Computed values

1. ordered Cs₂LiGa₀.₇₅Al₀.₂₅As₂ (C2): HSE06+D3 E_f -0.73 eV atom⁻¹
2. RaTaO₃ (Pm-3m): r2SCAN+rVV10 E_f -3.12 eV atom⁻¹
3. RuPt₂Sb₂As₂Te₂ (Pbca): r2SCAN+rVV10 E_f -0.46 eV atom⁻¹
4. Al₂Si₂Te₇ (C2): r²SCAN E_f -0.28 eV atom⁻¹